Computed values

We ran PBEsol, fully quasi-harmonic on BeSi2As2 (space group I4_1/amd) and found that its mean linear thermal expansion at 300 K in the full quasi-harmonic approximation by PBEsol is 3.9 10⁻⁶/K.
We ran DFT (PBEsol) on Hf6Al7 (space group R-3m) and found that its mean linear thermal expansion at 300 K in the full quasi-harmonic approximation by PBEsol is 9.1 10⁻⁶/K and its share of the other modes' expansion at 300 K that stiffening modes cancel, by PBEsol is 0.0 %.
We ran PBEsol, fully quasi-harmonic on ThIr (space group Pnma) and found that its mean linear thermal expansion at 300 K in the full quasi-harmonic approximation by PBEsol is 6.7 10⁻⁶/K.
We ran DFT (PBEsol) on Pr4As3 (space group I-43d) and found that its mean linear thermal expansion at 300 K in the full quasi-harmonic approximation by PBEsol is 12.6 10⁻⁶/K and its share of the other modes' expansion at 300 K that stiffening modes cancel, by PBEsol is 0.0 %.
When ZrSi (space group Fm-3m) is calculated with DFT (PBEsol), the mean linear thermal expansion at 300 K in the full quasi-harmonic approximation by PBEsol is 7.0 10⁻⁶/K and the share of the other modes' expansion at 300 K that stiffening modes cancel, by PBEsol is 0.0 %. When ZrSi (phase not stated) is measured, the linear thermal expansion coefficient is 8.3 10⁻⁶/K.
When molybdenum phosphide (MoP) (space group P-6m2) is calculated with PBEsol, fully quasi-harmonic, the mean linear thermal expansion at 300 K in the full quasi-harmonic approximation by PBEsol is 5.5 10⁻⁶/K.
When Cu2ZnGa (space group P-3m1) is calculated with DFT (PBEsol), the mean linear thermal expansion at 300 K in the full quasi-harmonic approximation by PBEsol is 17.9 10⁻⁶/K and the share of the positive part of the expansion at 300 K that modes with a negative Grüneisen parameter cancel, by PBEsol is 4 %.
We ran DFT (PBEsol) on Tl2PbSb (space group P4/nmm) and found that its mean linear thermal expansion at 300 K in the full quasi-harmonic approximation by PBEsol is 53.6 10⁻⁶/K and its share of the positive part of the expansion at 300 K that modes with a negative Grüneisen parameter cancel, by PBEsol is 0.0 %.
When V3PN (space group Cmcm) is calculated with DFT (PBEsol), the mean linear thermal expansion at 300 K in the full quasi-harmonic approximation by PBEsol is 9.2 10⁻⁶/K, the share of the other modes' expansion at 300 K that stiffening modes cancel, by PBEsol is 0.0 % and the absolute value of the mean linear thermal expansion at 300 K by PBEsol is 8.8 10⁻⁶/K.
We ran DFT (PBEsol) on Zr5NiBi3 (space group P6_3/mcm) and found that its mean linear thermal expansion at 300 K in the full quasi-harmonic approximation by PBEsol is 11.5 10⁻⁶/K and its share of the other modes' expansion at 300 K that stiffening modes cancel, by PBEsol is 0.0 %.
We ran DFT (PBEsol) on copper(II) selenide (CuSe) (space group F-43m) and found that its mean linear thermal expansion at 300 K in the full quasi-harmonic approximation by PBEsol is 5.0 10⁻⁶/K and its share of the other modes' expansion at 300 K that stiffening modes cancel, by PBEsol is 56 %.
We ran PBEsol, fully quasi-harmonic on ScRu2Al (space group Fm-3m) and found that its mean linear thermal expansion at 300 K in the full quasi-harmonic approximation by PBEsol is 9.7 10⁻⁶/K.
We ran DFT (PBEsol) on ScAl2C2 (space group P-3m1) and found that its mean linear thermal expansion at 300 K in the full quasi-harmonic approximation by PBEsol is 8.1 10⁻⁶/K and its share of the other modes' expansion at 300 K that stiffening modes cancel, by PBEsol is 0.0 %.
We ran DFT (PBEsol) on LaYRu4B4 (space group F222) and found that its mean linear thermal expansion at 300 K in the full quasi-harmonic approximation by PBEsol is 5.1 10⁻⁶/K and its share of the other modes' expansion at 300 K that stiffening modes cancel, by PBEsol is 2 %.
We ran DFT (PBEsol) on PaNi2 (space group Fd-3m) and found that its mean linear thermal expansion at 300 K in the full quasi-harmonic approximation by PBEsol is 14.1 10⁻⁶/K and its share of the other modes' expansion at 300 K that stiffening modes cancel, by PBEsol is 0.0 %.
We ran DFT (PBEsol) on BaB2C4 (space group Ama2) and found that its mean linear thermal expansion at 300 K in the full quasi-harmonic approximation by PBEsol is 3.9 10⁻⁶/K, its share of the other modes' expansion at 300 K that stiffening modes cancel, by PBEsol is 0.0 % and its thermal pressure coefficient from 300 to 1000 K by PBEsol is 1.59 MPa/K.